Calculated properties

monoclinic ZrO2 (P21/c), Y on Zr's site, charge 0, spin 1/2, about C1 symmetry, nucleus: Zr with 7 O at 2.06 to 2.19 Å, 2.19 Å from the atom with the most spin; HSE (remark: a lower, rearranged state exists; the isotropic part lacks core polarization); ⁹¹Zr dipolar hyperfine term T (A∥ = a$_{iso}$ + 2T) 0.56 MHz
ordered Hf$_{0.5}$Zr$_{0.5}$O$_{2}$ (Pc), pair made of Hf-site Al and Hf-site Si, polar orthorhombic phase, Hf and Zr in alternate (001) planes, charge 0, spin 1/2, about C1 symmetry, nucleus: Zr with 7 O at 2.05 to 2.32 Å, 3.44 Å from the atom with the most spin; PBEsol on HSE06 geometries (remark: a lower, rearranged state exists; the isotropic part lacks core polarization); ⁹¹Zr dipolar hyperfine term T (A∥ = a$_{iso}$ + 2T) -0.47 MHz